DFT results

| compound | symmetry | system | functional | electron affinity (EA) [eV] |
|---|---|---|---|---|
| MgZnO2 | Pmmn | (100) surface, 6.0 Å film | DFT (PBEsol) | 3.97 |
| Mg2MnCl6 | C2/m | two-dimensional crystal, number of layers: 1 | hybrid DFT (HSE06) | 2.90 |
| MgPb2SSe2 | Imm2 | (100) surface, 8.1 Å film | DFT (PBEsol) | 3.31 |
| Hf3Se4Te2 | C2/m | two-dimensional crystal, thickness of 2 layers | HSE06+D3 | 4.80 |
| SrCaMgP2 | - | (110) film, about 8 Å thick (on the ordered crystal's own axes) | DFT (r2SCAN) | 1.89 |
| Li5CuO4 (100) | P-1 | film 6.6 angstroms in thickness | PBEsol+U+D3(BJ) | 3.06 |
| ZnGePAs (010) | Cc | film 7.8 angstroms in thickness | DFT (r2SCAN) | 4.59 |
| Ag2ClBr (110) | I-42d | film 6.4 angstroms in thickness | DFT (r2SCAN) | 4.27 |
| Mg2CdHgSe4 (11-20) | P3m1 | film 4.3 angstroms in thickness | hybrid DFT (HSE06) | 3.40 |
| Al2NP (110) | Pmc21 | film 6.0 angstroms in thickness | DFT-LDA | 3.67 |
| K2NiF6 (110) | Fm-3m | film 11.4 angstroms in thickness | DFT (PBEsol) | 6.43 |
| Cs2AgCuO4 (010) | Amm2 | film 13.0 angstroms in thickness | hybrid DFT (HSE06) | 2.18 |
| Al2AsSb (11-20) | P3m1 | film 8.3 angstroms in thickness | hybrid DFT (HSE06) | 3.63 |
| CsKNa2Te2 (10-10) | P-3m1 | film 13.9 angstroms in thickness | hybrid DFT (HSE06) | 2.48 |
| Hf4SnS10 | C2/m | two-dimensional crystal, thickness of 2 layers | HSE06+D3 | 5.23 |
| HfSeTe | P-3m1 | two-dimensional crystal, number of layers: 1 | r2SCAN+rVV10 | 4.75 |